DFT results

Within transition-state theory on r²SCAN+rVV10, the reaction AsH2C(CH3)3(g) + Cl* → AsHC(CH3)3* + HCl(g) (exchange with a surface group; the molecule's H atom bonds to the surface group's Cl atom, and the rest of the molecule stays on the surface) at a surface Ga atom at the trench's edge on otherwise clean GaAs(001)-β2(2×4) (a neighbouring As bears H, 2.55 nm² cell) (remark: not checked against measurements; a higher saddle may lie on the way; a lower path may exist; the barrier may be largely the molecule's release from another site) is found to have a log10 of the rate constant in s⁻¹ from the adsorbed state at 400 °C of -3.3, a log10 of the rate constant in s⁻¹ from the adsorbed state at 550 °C of -0.4 and a log10 of the rate constant in s⁻¹ from the adsorbed state at 700 °C of 1.7.